First-principles data

r²SCAN gives an O atom (bonded to 1 In, 1 Ga and 1 Zn; 3.79 Å from the defect) at an O vacancy (charge 0; the missing O was bonded to 2 In, 1 Ga and 1 Zn; nearest metals Zn at 1.8 Å, In at 1.9 Å, In at 2.7 Å, Ga at 3.3 Å and Ga at 3.5 Å) in amorphous phase of InGaZnO4 (270 K/ps quench) (remark: not checked against measurements; a learned potential made the glass; includes a lasting rearrangement of the glass; with the core hole its sign may differ) a ΔE_B(O 1s, initial state) with respect to the pristine-film O average of -0.17 eV and an O 1s binding energy shift in the initial-state approximation, relative to the same atom without the defect of -0.15 eV.
r²SCAN gives an O atom (neighbours Zn at 1.93 Å (which has 5 O), Zn at 1.98 Å (4 O), Zn at 2.01 Å (4 O), In at 2.25 Å (6 O)) in non-crystalline In-Zn oxide of metal composition In:Zn = 1:1 (defect-free, melt-quenched sample 3) (remark: not checked against measurements; a learned potential made the glass) a ΔE_B(O 1s, initial state) with respect to the pristine-film O average of -0.10 eV.
r²SCAN predicts that an O atom (bonded to 3 Ga; 3.95 Å from the defect) at interstitial H (charge -1; as H on metal; nearest metals Ga at 1.6 Å, Ga at 2.5 Å, Ga at 2.6 Å, Ga at 2.8 Å and Ga at 3.7 Å) in amorphous form of Ga2O3 (remark: not checked against measurements; a learned potential made the glass; usually not the lowest form at this charge; includes a lasting rearrangement of the glass; without the cell's charged background, about 0.2 eV higher per unit of positive charge; with the core hole its sign may differ) has a ΔE_B(O 1s, initial state) with respect to the pristine-film O average of 0.45 eV and an O 1s binding energy shift in the initial-state approximation, relative to the same atom without the defect of 0.07 eV.
r²SCAN predicts that an O atom (bonded to 3 Ga and 1 Zn; 3.50 Å from the defect) at interstitial H (charge +1; as a hydroxyl; nearest metals Zn at 2.4 Å, Ga at 2.6 Å, Ga at 2.6 Å, Zn at 2.8 Å and Zn at 2.8 Å) in non-crystalline Ga-Zn oxide of metal composition Ga:Zn = 5:1 (remark: not checked against measurements; a learned potential made the glass; without the cell's charged background, about 0.2 eV higher per unit of positive charge; with the core hole its sign may differ) has a ΔE_B(O 1s, initial state) with respect to the pristine-film O average of 0.28 eV and an O 1s binding energy shift in the initial-state approximation, relative to the same atom without the defect of 0.18 eV.